First-principles data

Y₃CuGeSe₇ (space group P6₃) was studied in r2SCAN, where its band edge's slope at 300 K (conduction edge at a fixed lattice) equals -0.40 meV/K, its band edge's zero point shift (conduction edge at a fixed lattice) equals -60 meV and its band edge's shift at 300 K (conduction edge at a fixed lattice) equals -143 meV.

CoSb2-type IrN₂ was studied in r2SCAN, where its band edge's slope at 300 K (conduction edge at a fixed lattice) equals -0.11 meV/K, its band edge's zero point shift (conduction edge at a fixed lattice) equals -23 meV and its band edge's shift at 300 K (conduction edge at a fixed lattice) equals -46 meV.

tetragonal BaMoO₄ was studied in r2SCAN, where its band edge's slope at 300 K (valence edge at a fixed lattice) equals 0.74 meV/K, its band edge's zero point shift (valence edge at a fixed lattice) equals 313 meV and its band edge's shift at 300 K (valence edge at a fixed lattice) equals 461 meV.

InS (space group Pnnm) was studied in r2SCAN, where its band edge's slope at 300 K (conduction edge at a fixed lattice) equals -0.38 meV/K, its band edge's zero point shift (conduction edge at a fixed lattice) equals -55 meV and its band edge's shift at 300 K (conduction edge at a fixed lattice) equals -139 meV.

Within r2SCAN, Ag₂CdSnSe₂S₂ (space group C2) is found to have a band edge's slope at 300 K (conduction edge at a fixed lattice) of 0.06 meV/K, a band edge's zero point shift (conduction edge at a fixed lattice) of -19 meV and a band edge's shift at 300 K (conduction edge at a fixed lattice) of 5 meV.

Within r2SCAN, Ga₈SbAs₇ (space group F-43m) is found to have a band edge's slope at 300 K (valence edge at a fixed lattice) of 0.15 meV/K, a band edge's zero point shift (valence edge at a fixed lattice) of 20 meV and a band edge's shift at 300 K (valence edge at a fixed lattice) of 52 meV.

YBi(PO₄)₂ (space group I-4m2) was studied in r2SCAN, where its band edge's slope at 300 K (conduction edge at a fixed lattice) equals -0.63 meV/K, its band edge's zero point shift (conduction edge at a fixed lattice) equals -301 meV and its band edge's shift at 300 K (conduction edge at a fixed lattice) equals -412 meV.

Within r2SCAN, antifluorite Na₂Se is found to have a band edge's slope at 300 K (valence edge at a fixed lattice) of 0.50 meV/K, a band edge's zero point shift (valence edge at a fixed lattice) of 129 meV and a band edge's shift at 300 K (valence edge at a fixed lattice) of 229 meV.

Within r2SCAN, Al₂SbAs (space group I-42d) is found to have a band edge's slope at 300 K (valence edge at a fixed lattice) of 0.20 meV/K, a band edge's zero point shift (valence edge at a fixed lattice) of 32 meV and a band edge's shift at 300 K (valence edge at a fixed lattice) of 74 meV.

Cu₂Ga₂Te₃Se (space group C2) was studied in r2SCAN, where its band edge's slope at 300 K (valence edge at a fixed lattice) equals -0.03 meV/K, its band edge's zero point shift (valence edge at a fixed lattice) equals 4 meV and its band edge's shift at 300 K (valence edge at a fixed lattice) equals -4 meV.

Within r2SCAN, LiNbO₂ (space group R3m) is found to have a band edge's slope at 300 K (valence edge at a fixed lattice) of 0.06 meV/K, a band edge's zero point shift (valence edge at a fixed lattice) of 68 meV and a band edge's shift at 300 K (valence edge at a fixed lattice) of 76 meV.

rhombohedral CuScO₂ was studied in r2SCAN, where its band edge's slope at 300 K (valence edge at a fixed lattice) equals 0.05 meV/K, its band edge's zero point shift (valence edge at a fixed lattice) equals 118 meV and its band edge's shift at 300 K (valence edge at a fixed lattice) equals 122 meV.